Calculated properties

Q: What does DFT-r2SCAN give for ordered Sc$_{0.5}$Ga$_{0.25}$Al$_{0.25}$N (P4/mmm, no. 123) (at 1.5 GPa)?
A: The atomic volume is 10.3 Å³/atom.

Task: estimate the DFT-r2SCAN result for BiSbNb2O8 (Cm).
Answer: formation energy from the elements -2.25 eV atom⁻¹